formula	system	method	remark	solute segregation energy, referenced to a substitutional site in bulk CuAl2 (negative values favour segregation) [eV]
S substituting for Cu at the metastable form of the coincidence interface of Al-terminated θ-CuAl2(001) with Ta-terminated WC-type TaN(0001)	substituting on the most compressed Cu site, one solute atom per 1.08 nm², matched at 3:15 surface cells, rotated by 15°, TaN strained by 0.1% and -3.7%	r²SCAN	not checked against measurements; an idealized interface, with no sites tried inside the TaN; the clean interface may be only metastable; the solute relaxes over 1 Å off that site	-1.00
sulfur substituted for copper at the (112)[1-10] symmetrical tilt grain boundary in theta-CuAl2	solute replacing Cu at 0.3 Å from the GB plane, coverage of 1 atom per 0.83 nm²	r²SCAN	not checked against measurements; the solute relaxes over 1 Å off that site	-0.99
S substituting for Al at the coincidence interface of Al-terminated θ-CuAl2(001) with Ti(0001)	substituting for Al 1.2 Å from the interface plane, towards the Ti, one solute atom per 1.08 nm², matched at 3:15 surface cells, rotated by 15°, Ti strained by 0.1% and -3.6%	r²SCAN	not checked against measurements; an idealized interface, with no sites tried inside the Ti; the partner has distorted; the host has moments that may be an artifact; the interface was relaxed in a higher electronic state; an atom of the other material was displaced; the solute relaxes over 1 Å off that site	-2.57